Calculations on a Si atom (in Cl3Si; bonded to 3 Cl, and to Pt of the surface) of reacted Si2Cl6 (split into Cl3Si (on Pt), Cl2Si (on Pt) and Cl (on Pt)) on adsorbate-free Pt (111) facet (coverage 0.94 per nm²) with r2SCAN on r2SCAN+rVV10 geometries (remark: other products may be lower) yield a Bader charge of Si (ground state) of 2.66 e, a Bader charge of Si (with the core hole, counting its charge) of 1.72 e and an adsorbate's gain of Bader electrons with the core hole (which overstates the charge transfer) of 1.26.
Calculations on hydrolysis of the Si–N bond in the silicon nitride cluster model SiF$_3$-N(SiH$_3$)$_2$ by water in aqueous solution (no further explicit waters, etchant at 1 mol/L, associative path) with PBE0-D3(BJ)/SMD//B3LYP-D4 (remark: this method missed its lab check; the change with temperature is unreliable; ωB97M-V's Si-N barriers are far below those from measured etch rates) yield a log10 of the Eyring rate per bond in s⁻¹ (80 °C, in pure water) of -4.1 and a log10 of the Eyring rate per bond in s⁻¹ (160 °C, in pure water) of -1.9.
With DFT (r2SCAN), we obtain for Cd_B at the B core of the 30° Shockley partial dislocation in BAs [F$\bar{4}$3m] (Burgers vector 1/6⟨112⟩, line along ⟨110⟩, glide plane (111), core structure: glide set, with its core atoms paired along the line, one defect per 13.5 Å of line) (remark: not checked against measurements) a transition level above the bulk valence band (0/-1, in the bulk) of 0.16 eV.
Calculations on the third transition state in the aqueous cleavage of the Si-N bond of Si(NH2)3-NH2 (a cluster model of silicon nitride) by acid hydrolysis with H3O⁺ (4 further explicit waters, etchant at 1 mol/L, associative path; at this point: 2 H transfers) with B3LYP-D4/C-PCM yield a Si-N distance (bond to the leaving group) of 1.724 Å and a magnitude of the imaginary frequency of 721 cm-1.
Calculations on the band of the Mo-N stretch of NH2 bonded to Mo (mixed with the motion of the slab's own bonds; one mode per cell) at the reacting site after the step O-MoOCl3* + NH3 → O-MoOCl2(NH2)* + HCl (earlier: MoOCl4 binds at O-H and loses Cl as HCl) on α-cristobalite SiO2(101) with 4.9 single silanols per nm² (1.6 nm² cell) with rev-vdW-DF2 (remark: such values missed their lab check in r2SCAN+rVV10; the product may have lower forms; less sure, as it couples to atoms that were held) yield a harmonic wavenumber of 699 cm-1.
Calculations on the gas-phase dissociation Co(vtms)(CO)(NO)⁻ → Co(vtms)(CO) + NO⁻ (vtms: vinyltrimethylsilane) with ωB97M-V//ωB97X-D3(BJ) (remark: not checked against measurements; the double hybrid and the other functionals disagree; spin-contaminated) yield a dissociation energy at 0 K of 2.62 eV.
Calculations on SiH3CH3 adsorbed on Ru/Si-terminated CsCl-type RuSi(110) precovered with 14.4 Si per nm² (0.97 nm² cell) with RPBE//rev-vdW-DF2 (remark: the same calculation in rev-vdW-DF2 missed its lab check on clean surfaces) yield an adsorption energy (negative if bound) of 0.13 eV.
With HSE06-D3(BJ)//r2SCAN+rVV10, we obtain for the reaction Ag* + THF(g) → Ag(THF)* at a top Ag atom (originally bonded to 4 Cl) on AgCl(100) (1.81 nm² cell) (remark: not checked against measurements; the whole slab distorted, so it may not be the real surface) a reaction energy of the ligand's uptake of -0.62 eV.